Simulation summary

formula	symmetry	case	functional	remark	result
Mo$_{3}$Se$_{7}$TeTi	P1	S$_\text{Se}$ center (site 3 of 7), 1 out of 14	vdW-DF-cx	-	density of states within about 0.4 eV of the Fermi level 0.382 states/eV per atom
Co2AlSi2	P-3m1	Li substituting for Co, 1 in 12	r²SCAN+rVV10	-	density of states within about 0.4 eV of the Fermi level 0.266 states/eV per atom
monoclinic Nb3ReSe8	Cm	-	vdW-DF-cx	-	density of states within about 0.4 eV of the Fermi level 0.451 states/eV per atom; largest spin moment on one atom 0.000 μB
PtSe$_{5}$Ta	Cmcm	-	r²SCAN+D3(BJ)	-	density of states within about 0.4 eV of the Fermi level 0.251 states/eV per atom
CaF$_{6}$Tc	Fm-3m	-	TPSS	doubtful: the average over energy may be far from the value at the Fermi level itself, and can even change the other way	density of states within about 0.4 eV of the Fermi level 1.032 states/eV per atom
NTi$_{4}$	Cmmm	-	HSEsol	-	density of states within about 0.4 eV of the Fermi level 0.393 states/eV per atom
Cd$_{11}$Eu	I4$_{1}$/amd	neutral Cd$_\text{i}$ center, 24 atoms/cell	DFT-PBEsol	-	density of states within about 0.4 eV of the Fermi level 0.613 states/eV per atom; spin polarisation near the Fermi level 51.41 %; net spin moment of the cell 14 μB; largest spin moment on one atom 6.861 μB
Co$_{4}$InSe$_{8}$	F-43m	-	DFT-PBEsol	-	density of states within about 0.4 eV of the Fermi level 0.618 states/eV per atom
α-tantalum hemicarbide	-	Re$_\text{Ta}$ center, 1 out of 18	DFT-r2SCAN	-	density of states within about 0.4 eV of the Fermi level 0.296 states/eV per atom
Co$_{3}$Ga$_{4}$Mn	P4/mmm	Ir$_\text{Co}$ center (8-fold site), 1 out of 12	GAM	doubtful: the cells may be in different spin or electronic states, so their differences needn't come from the stated change	density of states within about 0.4 eV of the Fermi level 0.556 states/eV per atom; spin polarisation near the Fermi level -6.86 %; net spin moment of the cell 9.583 μB
La3Y5S8	R-3m	-	DFT-r2SCAN	-	density of states within about 0.4 eV of the Fermi level 0.483 states/eV per atom
Au$_{4}$Ca$_{2}$MgSr	R-3m	Cu$_\text{Mg}$ center, 1 out of 4	DFT-r2SCAN	-	density of states within about 0.4 eV of the Fermi level 0.480 states/eV per atom
CSi$_{5}$	P-3m1	-	DFT (LDA)	-	density of states within about 0.4 eV of the Fermi level 0.126 states/eV per atom
AgAl$_{4}$CoNi$_{2}$	P4/mmm	neutral V$_\text{Ag}$ center, 32 atoms/cell	DFT-HSE06	-	density of states within about 0.4 eV of the Fermi level 0.218 states/eV per atom; spin polarisation near the Fermi level -11.02 %; largest spin moment on one atom 1.472 μB
PtCu3	P63/mmc	-	DFT-HSE06	-	density of states within about 0.4 eV of the Fermi level 0.245 states/eV per atom
TiSi2	P3212	Pb substituting for Ti, 1 in 9	DFT-r2SCAN	-	density of states within about 0.4 eV of the Fermi level 0.370 states/eV per atom
Au$_{2}$Ga$_{4}$Sc$_{3}$	C2/m	Zn$_\text{Ga}$ center (next to 1 Au and 2 Ga), 1 out of 16	r²SCAN+rVV10	-	density of states within about 0.4 eV of the Fermi level 0.442 states/eV per atom
Heusler MnCo2Si	Fm-3m	Cd substituting for Mn, 25% Cd	DFT-HSE06	-	density of states within about 0.4 eV of the Fermi level 0.303 states/eV per atom; spin polarisation near the Fermi level 0.33 %; net spin moment of the cell 20.76 μB; largest spin moment on one atom 3.736 μB
CuNiPdSn	I-4m2	-	DFT-PBEsol	-	density of states within about 0.4 eV of the Fermi level 0.442 states/eV per atom
Mo$_{6}$Ta$_{5}$Zr	C2/m	neutral Zr$_\text{Ta}$ center (site 1 of 3), 24 atoms/cell	BEEF-vdW	-	density of states within about 0.4 eV of the Fermi level 1.013 states/eV per atom
Au$_{4}$Mg$_{4}$Sr$_{3}$	Immm	neutral Mg$_\text{Au}$ center (8-fold site), 33 atoms/cell	DFT-PBEsol	-	density of states within about 0.4 eV of the Fermi level 0.518 states/eV per atom
Pd$_{6}$ScTa	P4/mmm	-	DFT-PBEsol	-	density of states within about 0.4 eV of the Fermi level 0.485 states/eV per atom
InMoPd$_{6}$	P4/mmm	Sn$_\text{In}$ center, 1 out of 4	DFT-PBEsol	-	density of states within about 0.4 eV of the Fermi level 0.703 states/eV per atom; spin polarisation near the Fermi level 13.45 %; net spin moment of the cell 2.605 μB; largest spin moment on one atom 0.491 μB
rock-salt indium monotelluride	-	-	DFT-r2SCAN	doubtful	density of states within about 0.4 eV of the Fermi level 0.476 states/eV per atom